Simulation summary

According to GGA-PBEsol, TiPdGe (Pnma) (-1.5% biaxial strain in the (100) plane, other dimensions held) has a reflectance at 589 nm of 55.44 %, a refractive index at 589 nm of 3.332, an extinction coefficient at 589 nm of 3.339, a refractive index at 193 nm of 1.637 and an extinction coefficient at 193 nm of 2.034.